First-principles data

Ti2Pd3Ag in P4mm by LAK → volume 17 Å³ per atom
BaSrCdTeO6 in Cm by RS-DDH → computed smallest direct gap 3.871 eV